Computed values

Crystal  Symmetry  Case  Theory  Remark  Result
cubic Mn4P6N12S  I-43m  T/K = 300  DFT (r2SCAN)  -  κ_lat 26 W/m·K; lattice thermal conductivity of a polycrystal with 100 nm grains 7.9 W/m·K; lattice contribution to the thermal diffusivity 13 mm²/s
orthorhombic DyNi(SO4)(OH)3  Pnma  T/K = 300  r²SCAN+U  -  phonon thermal conductivity parallel to c 1.1 W/m·K
triclinic Cs2Al2O(PO4)2  P-1  T/K = 300  DFT (r2SCAN)  -  lattice thermal conductivity κL in the a direction 1.9 W/m·K; lattice thermal conductivity along the b axis 1.9 W/m·K
monoclinic NaZn(CO3)(OH)  Pc  T/K = 300  DFT (r2SCAN)  -  κ_lat 1.7 W/m·K; isotope-pure lattice thermal conductivity (LTC) 1.7 W/m·K; Cv-weighted anharmonic phonon linewidth as % of frequency 4.0
tetragonal NaCuC2  P4/mmm  T/K = 300  DFT (r2SCAN)  -  lattice thermal conductivity κL in the a direction 3.0 W/m·K; lattice thermal conductivity along the b axis 3.0 W/m·K; phonon thermal conductivity parallel to c 44 W/m·K
cubic Co4B6O13  I-43m  T/K = 300  r²SCAN+U  -  κ_lat 38 W/m·K; lattice thermal conductivity of a polycrystal with 100 nm grains 12 W/m·K; lattice contribution to the thermal diffusivity 15 mm²/s; Cv-weighted anharmonic phonon linewidth as % of frequency 0.71
rhombohedral chromium carbodiimide (Cr2(CN2)3)  R-3c  T/K = 300  DFT (r2SCAN)  -  κ_lat 26 W/m·K; isotope-pure lattice thermal conductivity (LTC) 26 W/m·K; lattice thermal conductivity of a polycrystal with 100 nm grains 14 W/m·K; lattice contribution to the thermal diffusivity 11 mm²/s; Cv-weighted anharmonic phonon linewidth as % of frequency 0.64
SrCaCr2O8  I-4m2  at 300 K  DFT (r2SCAN)  -  κ_lat 3.0 W/m·K; isotope-pure lattice thermal conductivity (LTC) 3.1 W/m·K; lattice thermal conductivity of a polycrystal with 100 nm grains 2.5 W/m·K; lattice contribution to the thermal diffusivity 1.5 mm²/s; Cv-weighted anharmonic phonon linewidth as % of frequency 3.3
rhombohedral graphite (carbon)  R-3m  T/K = 600  r²SCAN+rVV10  metallic, and in good metals electrons carry most of the heat; the lattice part leaves out scattering by electrons, so may be too high  lattice thermal conductivity κL in the a direction 540 W/m·K; lattice thermal conductivity along the b axis 540 W/m·K
monoclinic copper(II) hydrogen selenite (Cu(HSeO3)2)  P2_1/c  T/K = 300  r²SCAN+rVV10  -  κ_lat 2.4 W/m·K; isotope-pure lattice thermal conductivity (LTC) 2.4 W/m·K; lattice contribution to the thermal diffusivity 1.1 mm²/s; Cv-weighted anharmonic phonon linewidth as % of frequency 2.6
rhombohedral Sr2BN2Br  R-3m  T/K = 300  DFT (r2SCAN)  -  κ_lat 6.3 W/m·K; isotope-pure lattice thermal conductivity (LTC) 6.4 W/m·K; lattice thermal conductivity of a polycrystal with 100 nm grains 4.8 W/m·K; lattice contribution to the thermal diffusivity 4.2 mm²/s; Cv-weighted anharmonic phonon linewidth as % of frequency 1.2
monoclinic Sr2(CN2)Cl2  C2/m  T/K = 600  DFT (r2SCAN)  -  lattice thermal conductivity κL in the a direction 2.7 W/m·K; phonon thermal conductivity parallel to c 1.9 W/m·K
ZnSO4·H2O  C2/c  at 300 K  DFT (r2SCAN)  -  κ_lat 3.0 W/m·K; isotope-pure lattice thermal conductivity (LTC) 3.0 W/m·K; lattice thermal conductivity of a polycrystal with 100 nm grains 2.5 W/m·K; lattice contribution to the thermal diffusivity 1.2 mm²/s; Cv-weighted anharmonic phonon linewidth as % of frequency 3.2
szomolnokite (FeSO4·H2O)  C2/c  at 300 K  r²SCAN+U  -  κ_lat 3.3 W/m·K; isotope-pure lattice thermal conductivity (LTC) 3.4 W/m·K; lattice thermal conductivity of a polycrystal with 100 nm grains 2.8 W/m·K; lattice contribution to the thermal diffusivity 1.4 mm²/s; Cv-weighted anharmonic phonon linewidth as % of frequency 2.7
Ca6Co(CN2)2N3  P21212  at 300 K  DFT (r2SCAN)  -  κ_lat 3.3 W/m·K; isotope-pure lattice thermal conductivity (LTC) 3.3 W/m·K; lattice thermal conductivity of a polycrystal with 100 nm grains 2.8 W/m·K; lattice contribution to the thermal diffusivity 1.5 mm²/s; Cv-weighted anharmonic phonon linewidth as % of frequency 1.9
rhombohedral BaSb2B2O7  R32  T/K = 300  DFT (r2SCAN)  -  lattice thermal conductivity κL in the a direction 2.0 W/m·K; lattice thermal conductivity along the b axis 2.0 W/m·K; phonon thermal conductivity parallel to c 1.1 W/m·K
triclinic InAsO4·H2O  P-1  T/K = 300  DFT (r2SCAN)  -  κ_lat 5.2 W/m·K; isotope-pure lattice thermal conductivity (LTC) 5.2 W/m·K; lattice thermal conductivity of a polycrystal with 100 nm grains 3.7 W/m·K; lattice contribution to the thermal diffusivity 2.2 mm²/s; Cv-weighted anharmonic phonon linewidth as % of frequency 3.5
Mn(SO4)2  C2/m  at 300 K  r²SCAN+U+rVV10  -  lattice thermal conductivity κL in the a direction 1.5 W/m·K; lattice thermal conductivity along the b axis 0.75 W/m·K; phonon thermal conductivity parallel to c 14 W/m·K
Fe2(HPO3)3  P63/m  at 600 K  r²SCAN+U  -  κ_lat 2.1 W/m·K; isotope-pure lattice thermal conductivity (LTC) 2.1 W/m·K; lattice thermal conductivity of a polycrystal with 100 nm grains 1.8 W/m·K; lattice contribution to the thermal diffusivity 0.79 mm²/s; Cv-weighted anharmonic phonon linewidth as % of frequency 4.3
monoclinic zirconium selenite (Zr(SeO3)2)  P2_1/c  T/K = 300  DFT (r2SCAN)  -  κ_lat 1.4 W/m·K; isotope-pure lattice thermal conductivity (LTC) 1.4 W/m·K; lattice thermal conductivity of a polycrystal with 100 nm grains 1.3 W/m·K; lattice contribution to the thermal diffusivity 0.73 mm²/s; Cv-weighted anharmonic phonon linewidth as % of frequency 3.8
FeH2P2O7  C2/c  at 300 K  r²SCAN+U  -  κ_lat 3.6 W/m·K; isotope-pure lattice thermal conductivity (LTC) 3.6 W/m·K; lattice thermal conductivity of a polycrystal with 100 nm grains 2.9 W/m·K; lattice contribution to the thermal diffusivity 1.6 mm²/s; Cv-weighted anharmonic phonon linewidth as % of frequency 2.1
rhombohedral SrHf4(AsO4)6  R-3  T/K = 300  DFT (r2SCAN)  -  κ_lat 0.99 W/m·K; isotope-pure lattice thermal conductivity (LTC) 0.99 W/m·K; lattice thermal conductivity of a polycrystal with 100 nm grains 0.91 W/m·K; lattice contribution to the thermal diffusivity 0.51 mm²/s; Cv-weighted anharmonic phonon linewidth as % of frequency 4.0
rhombohedral SrAl2O(BO3)2  R-3c  T/K = 300  DFT (r2SCAN)  -  κ_lat 3.2 W/m·K; isotope-pure lattice thermal conductivity (LTC) 3.2 W/m·K; lattice thermal conductivity of a polycrystal with 100 nm grains 2.9 W/m·K; lattice contribution to the thermal diffusivity 1.7 mm²/s; Cv-weighted anharmonic phonon linewidth as % of frequency 2.8
CsZnBP2O8  P-1  at 300 K  DFT (r2SCAN)  -  lattice thermal conductivity κL in the a direction 1.6 W/m·K; lattice thermal conductivity along the b axis 1.1 W/m·K